zinc-blende cadmium telluride (F-43m, #216), (111) biaxial strain, ε = +2% / GW (G0W0 from PBE) / theoretical VBM–CBM gap: 0.94 eV [experiment: unstrained CdTe (F-43m): band gap = 1.45 eV (bulk)]
HfSnSi2O8 (P2/m, #10), Pm ordering, 67% unlike pairs / DFT-HSE06 (remark: doubtful: a label or description may not fit the structure that was computed) / theoretical VBM–CBM gap: 3.83 eV
In3GaO6 (R3) / HSE06@PBE / theoretical VBM–CBM gap: 2.68 eV
VGe2Sb (R3m), +3.6% biaxial strain in the (0001) plane / DFT-PBE / theoretical VBM–CBM gap: 0.00 eV
HfZn2SiO6 (R3, #146) / DFT-PBE / theoretical VBM–CBM gap: 3.55 eV
TiHf2CN2 (I4/mmm, #139) / DFT-r2SCAN / theoretical VBM–CBM gap: 0.00 eV
copper(I) oxide (Cu2O) (Pn-3m, #224), (001) biaxial strain, ε = +1.5% / HSE06+D3(BJ) / theoretical VBM–CBM gap: 1.97 eV [experiment: unstrained Cu2O (cuprite, Pn-3m): band gap = 2.0 eV]
B2 nickel monoaluminide, 8 GPa / DFT-PBEsol / theoretical VBM–CBM gap: 0.00 eV [experiment: NiAl (CsCl structure, Pm-3m) at ambient pressure: band gap = 0 eV (metallic, no gap)]
CaCd2As2 (P-3m1), -1.5% biaxial strain in the (0001) plane, other dimensions held / LDA (VWN) (remark: doubtful: the gap is so narrow that the bands may be crossed or inverted) / theoretical VBM–CBM gap: 0.08 eV
CdBaTe2 (R-3m, #166), 6 GPa / DFT-PBEsol / theoretical VBM–CBM gap: 1.13 eV
CuPt-ordered Ga2AsSb, 6 GPa / DFT-PBE / theoretical VBM–CBM gap: 0.00 eV [experiment: GaAs0.5Sb0.5 (alloy, F-43m) at ambient pressure: band gap = 0.81 eV]
copper tungsten sulfide (Cu2WS4), freestanding sheet, uniaxial strain εyy = +4%, y in-plane and ⊥ shortest lattice vector / DFT-HSE06 / theoretical VBM–CBM gap: 2.51 eV